Compound, Space group, Method, Remark, Energy of mixing from TiO2 and SiO2 in the P42/mnm structure [meV/atom]
Ti3SiO8, Immm, r2SCAN, doubtful: the cell and its end members may not have kept one structure, 47.77